compound; symmetry; system; theory; remark; result
iridium (Ir); Fm-3m, #225; Be diffusion by exchange with a vacancy, occupying the Ir lattice site, associated with a missing Ir atom; r2SCAN; this method missed its lab check on differences between solutes; "Q with thermal equilibrium vacancies 3.50 eV; activation energy of diffusion at a fixed vacancy concentration 1.84 eV"
clean InAs(001)-β2(2×4); -; "reaction Zn(CH3)2(g) → ZnCH3* + CH3* (dissociative adsorption; ZnCH3 goes to the As atom and CH3 to the In atom) at a threefold atom at the trench's edge and the dimer atom that it bears (bare In and bare As), 2.96 nm² cell"; rev-vdW-DF2//r2SCAN+rVV10; r2SCAN+rVV10 missed its lab check on barriers; "surface reaction barrier from the adsorbed reactant, E_act 0.44 eV; ΔE_TS with reactants at infinite separation as reference -0.12 eV; barrier for the reverse reaction 0.63 eV; effective energy barrier (largest climb from any state to any later state on the path) 0.44 eV"